First-principles data

| formula | space group | case | theory | remark | result |
|---|---|---|---|---|---|
| monoclinic GaMoO$_{2}$ | P2$_{1}$/m, no. 11 | - | r2SCAN | - | largest atomic moment 0.54 μB; magnetisation 0.00 T; size of the spin polarisation at Fermi level 0.00 %; lead of parallel spins over the best other order -58 meV per magnetic atom |
| monoclinic KBaMnFeVO$_{5}$(PO$_{4}$) | C2/m, no. 12 | - | r2SCAN+U | - | volume 15.4 Å³/atom |
| rhombohedral Mn$_{2}$Co$_{4}$Ga | R-3m, no. 166 | - | r2SCAN | - | calculated band gap 0.00 eV |
| MgCN2 | R-3m | - | r2SCAN | - | volume 10.9 Å³/atom |
| K3SnOF5 | P21 | - | r2SCAN | - | bulk modulus 38 GPa |
| orthorhombic ZnBeTe$_{2}$ | Pna2$_{1}$, no. 33 | - | r2SCAN+rVV10 | - | density 5.46 g/cm³; energy above competing phases 10 meV/atom; cohesive energy 3.13 eV/atom |
| tetragonal Sc$_{2}$Ge$_{5}$ | P-4m2, no. 115 | - | r2SCAN | - | energy of formation -0.34 eV/atom |
| monoclinic Ni$_{2}$TiSiO$_{6}$ | C2/c, no. 15 | - | r2SCAN+U | - | density 4.80 g/cm³; energy above competing phases 61 meV/atom |
| orthorhombic Ba$_{3}$V$_{4}$Ag$_{3}$ | Cmcm, no. 63 | - | r2SCAN | - | largest atomic moment 1.97 μB; magnetisation 0.00 T; size of the spin polarisation at Fermi level 7 % |
| triclinic PbAu$_{2}$O$_{5}$ | P-1, no. 2 | - | r2SCAN+rVV10 | - | density 9.02 g/cm³; energy above competing phases 183 meV/atom; cohesive energy 3.50 eV/atom |
| InTaS4 | P63/mmc | - | r2SCAN+rVV10 | the magnetic order is undecided | net moment 0.14 μB/atom |
| VSi19CN29H10 | P1 | start: r²SCAN | GW (G0W0 from r2SCAN) | - | calculated band gap 2.22 eV |